When InAs (F-43m) with Sn replacing 1.56% of the In atoms (2.8×10²⁰ cm⁻³) (neutral dopants periodically arranged on sites of -43m symmetry, undoped lattice constants from r2SCAN+rVV10) is calculated with r2SCAN (remark: not checked against measurements), the mean Sn nearest-neighbour bond length is 2.640 Å, the displacement of the Sn atom from its ideal lattice site is 0.00 Å and the average bond length of the replaced host atom before doping is 2.634 Å. We ran r2SCAN on tin-doped In2O3 (Ia-3) containing 9.5×10²⁰ cm⁻³ of substitutional Sn_In (3.12% of that sublattice) (periodic array of neutral dopants, site beside 6 O, at the undoped r2SCAN lattice, site symmetry -3) (remark: not checked against measurements; another form is close in energy, and other methods may prefer it) and found that its mean Sn nearest-neighbour bond length is 2.096 Å, its displacement of the Sn atom from its ideal lattice site is 0.00 Å, its average bond length of the replaced host atom before doping is 2.183 Å, its average relative lattice constant change expected on relaxing the supercell is 0.103 %, its ratio of linear lattice strain to dopant concentration, ε/N is 1.08 Å³ and its computed E_g(strained) − E_g(unstrained) for the dopant-induced lattice strain alone is -0.018 eV. We ran r2SCAN on zinc-blende SiC (3C, F-43m) with 3.12% Sn substitution on the C sublattice (1.5×10²¹ dopants/cm³) (neutral dopants in a periodic supercell, lattice constants fixed at the undoped r2SCAN values, -43m site symmetry) (remark: not checked against measurements) and found that its mean Sn nearest-neighbour bond length is 2.271 Å, its displacement of the Sn atom from its ideal lattice site is 0.00 Å and its average bond length of the replaced host atom before doping is 1.887 Å.